DFT results

- SmRhP in I4₁md: GGA-PBEsol rise of pressure for each kelvin at fixed volume and 300 K by PBEsol 3.25 MPa/K
- Y₃Th₂CoC₂ in Pmmm: GGA-PBEsol rise of pressure for each kelvin at fixed volume and 300 K by PBEsol 1.50 MPa/K, absolute value of the change of pressure for each kelvin at fixed volume and 300 K by PBEsol 1.50 MPa/K
- Al₂BC in R-3m: GGA-PBEsol rise of pressure for each kelvin at fixed volume and 300 K by PBEsol 5.86 MPa/K
- rock-salt lanthanum antimonide: GGA-PBEsol rise of pressure for each kelvin at fixed volume and 300 K by PBEsol 1.67 MPa/K
- Y3ZrC2H4 in P-3m1: GGA-PBEsol rise of pressure for each kelvin at fixed volume and 300 K by PBEsol 3.36 MPa/K, absolute value of the mean linear thermal expansion at 300 K by PBEsol 10.2 10⁻⁶/K
- rock-salt ScSb in Fm-3m: GGA-PBEsol rise of pressure for each kelvin at fixed volume and 300 K by PBEsol 2.28 MPa/K, absolute value of the change of pressure for each kelvin at fixed volume and 300 K by PBEsol 2.28 MPa/K
- Yb₂RhCu₃ in R-3m: GGA-PBEsol rise of pressure for each kelvin at fixed volume and 300 K by PBEsol 4.51 MPa/K
- Ta₃B₂ in P4/mbm: GGA-PBEsol rise of pressure for each kelvin at fixed volume and 300 K by PBEsol 4.06 MPa/K, absolute value of the mean linear thermal expansion at 300 K by PBEsol 5.0 10⁻⁶/K